Within HSE06, Au_Si-Cr_i in Si (charge +1, spin 1, about C3v symmetry, nucleus: Cr with 9 Si at 2.49 to 2.77 Å and 1 Au at 2.59 Å, part of the defect and with the most spin) (remark: transition-metal guests' couplings missed their lab check; may be spin-contaminated; the orbital term is left out, and may be large) is found to have an isotropic ⁵³Cr hyperfine coupling a of 44.5 MHz and an axial ⁵³Cr hyperfine coupling b (A∥ = a + 2b) of 2.65 MHz.
A surface Zr atom (bonded to 6 O, and to N of the adsorbate; 1.3 Å below the adsorbate-free surface's top heavy atom) beside intact adsorbed (3-aminopropyl)triethoxysilane on hydroxylated monoclinic ZrO2(-111), with 4.5 bridging OH per nm² (coverage 0.75 per nm²) was studied in PBEsol ΔSCF on r2SCAN+rVV10 geometries (remark: its lab check passed, but had no case like this; a bond of the surface opens; less sure for a transition metal in a compound), where its core-level Zr 3d5/2 binding-energy shift (relative to the substrate's own line) equals 0.14 eV.
Within r2SCAN with HSE06 band edges, the point defect K_Y in rhombohedral YOF (#166) is found to have a zero phonon line (electron capture at charge -1) of 5.06 eV, a relaxation energy (electron capture at charge -1) of 1.21 eV, a mean phonon energy (electron capture at charge -1) of 45 meV, a lower bound on the Huang Rhys factor (electron capture at charge -1) of 27.0, a classical barrier to nonradiative capture (electron capture at charge -1) of 3.07 eV and an emission width at 300 K (electron capture at charge -1) of 0.65 eV.
Within r2SCAN, the 10 O atoms (those within 4 Å of the defect) at interstitial H (charge -1; as H on metal; nearest metals In at 2.0 Å, In at 2.1 Å, In at 2.1 Å, In at 2.4 Å and In at 4.0 Å) in amorphous In-Ga-O with In:Ga = 3:1 (remark: not checked against measurements; a learned potential made the glass; usually not the lowest form at this charge; without the cell's charged background, about 0.2 eV higher per unit of positive charge) is found to have a mean initial-state O 1s binding-energy shift (relative to the same atoms without the defect) of -0.16 eV.
Within ωB97X-D3(BJ), the activated complex in the gas-phase protolytic reaction between BBr3 and CH3CH(CH3)OH that yields BBr2OCH(CH3)2 and HBr (S = 0 pathway) is found to have a B-Br distance (breaking bond) of 2.60 Å, a B-Br Mayer bond order (breaking bond) of 0.47, a H-O distance (breaking bond) of 1.17 Å, a H-O Mayer bond order (breaking bond) of 0.44, a B-O distance (forming bond) of 1.45 Å and a B-O Mayer bond order (forming bond) of 1.00.
Within HSE06, Ti_i (within the layer) in free-standing single-layer TiS3 (remark: the same atoms are lower as another defect; such sites, shapes and spins missed their lab check) is found to have a net spin moment (charge +2) of 0.0 μB.
C on Al's site next to a vacancy of O in α-Al2O3 (R-3c) (net spin 1 μB at charge 0 and 2 μB at charge -1) was studied in HSE06 (remark: it has rearranged away from the named sites; one charge is never the lowest (negative U); the same atoms are lower as another defect; one vibration describes it poorly; such values missed their lab check), where its Huang Rhys factor (charge 0, from the geometry of charge -1) equals 21, its effective phonon energy (charge 0, along the 0/-1 configuration coordinate) equals 93 meV, its Huang Rhys factor (charge -1, from the geometry of charge 0) equals 63 and its effective phonon energy (charge -1, along the 0/-1 configuration coordinate) equals 57 meV.
Within BEEF-vdW on rev-vdW-DF2 geometries, an ordered monolayer of the thiol C4H10S (R-SH → RS* + H*, R = butyl, H* on a surface anion) on bare β-Ga2O3(010) (4.37 molecules per nm², 3 per cell) (remark: not checked against measurements; the uncoated surface has a lower, rebuilt form) is found to have a reaction energy per molecule (from the uncoated surface and the gas, negative if favourable) of -1.79 eV.
Within transition-state theory on RPBE with PBEsol's prefactor, one adsorbed Mn atom on a (111)-oriented Rh substrate compressed by 1.5% along both in-plane directions (remark: not checked against measurements) is found to have a rate per path of hopping in the easiest direction (25 °C) of 3.7e+10 s⁻¹ and a rate per path of hopping in the easiest direction (100 °C) of 8.3e+10 s⁻¹.
Within HSE06, the point defect Nb_Pb in tetragonal PbTiO3 (#99) (remark: a further charge may be stable) is found to have a highest stable charge of 3 e and a lowest stable charge of 0.00 e.
The reaction Si-O + HCl → Si-Cl + H-O of one molecule with one Si-O bond in amorphous Al2SiO5 network (a single typical 1.63 Å bond between the attacked Si (bound to 4 O) and the leaving O (bound to 2 Si, bond angle 137°)) was studied in PBE0-D3(BJ) on r2SCAN+rVV10 geometries (remark: the same calculation in r2SCAN+rVV10 missed its lab check on reaction energies; a learned potential made the glass; other bonds change too; the search is unsure in glasses with a metal; includes a lasting rearrangement of the glass), where its reaction energy (from the free gas and the empty glass, negative if favourable) equals 1.28 eV.
Within LDA on PBEsol geometries, aluminum atoms randomly occupying yttrium lattice sites in YAl (#63) (concentration 12% on the yttrium sublattice, 6.2 per 100 sites overall) (remark: even the perfect host changes shape in PBEsol, so it may not keep this structure; the lattice partly rebuilt itself on relaxing; a cell changed shape, which a film might not allow) is found to have a density of states at the Fermi level of 0.88 states/(eV atom).
The reaction O-Zr(NMe2)3* + H2S → O-Zr(NMe2)2(SH)* + HNMe2 (co-reactant's ligand exchange; following O-H* + Zr(NMe2)4 → O-Zr(NMe2)3* + HNMe2; the grafted Zr is bonded to one O and one OH of the surface) on α-cristobalite SiO2(101) slab with 4.9 single Si–OH groups per square nanometer of surface (simulation box cross-sectional area: 1.63 nm2) was studied in r2SCAN+rVV10 (remark: this method missed its lab check on barriers; the starting surface has a lower form), where its activation barrier (from the adsorbed state) equals 0.19 eV, its transition-state energy (relative to the separated reactants) equals -0.31 eV, its reverse barrier (from the adsorbed products) equals 0.85 eV and its overall barrier (largest rise from any state to a later one, desorption included) equals 1.01 eV.
A Mo atom (in Cl2MoO; bonded to O and 2 Cl, and to 3 Si and 2 Co of the surface) of reacted MoOCl4 (split into Cl2MoO (on Co and Si), Cl (on Si) and Cl (on Co and Si)) on clean CoSi2(111) with the surface stacking sequence Si/Co/Si (θ = 0.91 nm⁻²) was studied in RPBE ΔSCF on r2SCAN+rVV10 geometries (remark: not checked against measurements; other products may be lower; less sure for a transition metal in a compound), where its core-level Mo 3d5/2 binding-energy shift (relative to Mo bonded to O and 4 Cl in gaseous MoOCl4, after adding the adsorbate-free surface's work function) equals -6.15 eV.
H2* → 2 H* on Al-terminated Al3Ta(110) with 8.6 Cl atoms per nm² preadsorbed (slab area 1.4 × 10⁻¹⁴ cm² per cell) was studied in harmonic transition-state theory on rev-vdW-DF2 (remark: this method missed its lab check on clean surfaces' barriers; the layer has a lower arrangement that the search missed; the surface itself rearranges; may include a further rebuilding of the surface; the saddle is mainly another motion than the bond's breaking), where its log10 of the reaction probability per collision from the gas (300 °C, if the layer doesn't block it) equals -7.7.
the reaction HCHO* → HCO* + H* on Mo(110) precovered with 2.3 acac per nm² (1.75 nm² cell, acac: acetylacetonate) was studied in rev-vdW-DF2 (remark: this method missed its lab check on clean surfaces' barriers; the layer has a lower arrangement that the search missed; any barrier to entering the layer is left out), where its energy of the transition state relative to the gas-phase reactant equals -1.70 eV.
Within RPBE on r2SCAN geometries, vacancy-mediated migration of Y in NbN (#187) (Nb-site substitutional–vacancy pair, vacancy also on the Nb site) (remark: not checked against measurements; activation energies built on it missed their lab check) is found to have a migration barrier (within the (001) plane) of 2.94 eV, a upper bound on the migration barrier (in all three dimensions) of 3.18 eV and a top of the highest hop in which the guest moves (above the lowest guest-vacancy pair) of 1.54 eV.
Within HSE06 on r2SCAN+rVV10 geometries, 2H-MoTe2 (P63/mmc) with Os on 4.17% of the Mo sites (5.4×10²⁰ cm⁻³) (bulk layered crystal, periodic array of neutral dopants, at the undoped r2SCAN+rVV10 lattice, site symmetry mm2, no spin-orbit coupling) (remark: not checked against measurements) is found to have a dopant scattering potential for electrons (rms matrix element times cell volume, between states 0.59 Å⁻¹ apart and 0.02 eV from the band edge) of 79 eV Å³.
Within r2SCAN, B_Al-Ge_Al in AlN (charge -1, Cs symmetry, local vibrational mode: the only one, mainly a stretch of N-B) is found to have a share of the mode's kinetic energy (on the defect's B) of 0.55, a share of the mode's kinetic energy (on an N 1.38 Å from the defect's B) of 0.43 and an angle of the motion from the c axis (for the defect's B) of 1 degrees.
Within rev-vdW-DF2 on r2SCAN+rVV10 geometries, lone zirconium atom on a free-standing one-layer 1H-MoTe2 membrane with one vacant Te column (two Te atoms missing) (remark: the same calculation in r2SCAN+rVV10 missed its lab check) is found to have an energy relative to the free atom (at the transition state for passing through) of -5.38 eV and an energy relative to an adatom on the pristine sheet (at the transition state for passing through) of -2.98 eV.
SiH2I adsorbed on Co/Si-terminated CoSi(100) precovered with 1.3 iPr-amd per nm² (1.56 nm² cell, iPr-amd: N,N'-diisopropylacetamidinate) was studied in rev-vdW-DF2 (remark: this method missed its lab check on clean surfaces), where its formation energy (against SiH4(g), HI(g) and H2(g)) equals -2.84 eV.
Within PBEsol, La replacing Zr in the TiN(001) / a-ZrO2 / TiN(001) stack with 5.2 O atoms per nm² in excess (site coordinated to 1 N and 6 O, 2.7 Å from the electrode's surface plane at interface 1, 8.6×10¹³ cm⁻²) (remark: one site in one model; not checked against measurements) is found to have a formation energy at the electrode's Fermi level (against double hcp La and hcp Zr) of 0.08 eV.
The reaction Hf-O + HBr → Hf-Br + H-O of one molecule with one Hf-O bond in amorphous HfSiO4 (at one 2.02 Å bond picked as typical, with the attacked Hf bonded to 6 O, and the leaving O to 3 Hf at angles of 113° and 147° to the bond, before the molecule comes) was studied in r2SCAN+rVV10 (remark: a learned potential made the glass), where its Bader charge of the attacked Hf equals 2.65 e and its Bader charge of the leaving O equals -1.32 e.
The point defect Be_Al in ordered In0.5Al0.5P (#115) (each chemical potential set to the energy per atom of the pure element) was studied in r2SCAN with HSE06 band edges (remark: not checked against measurements), where its formation energy with Fermi level in mid gap equals 0.99 eV and its most stable charge with Fermi level in mid gap equals -1 e.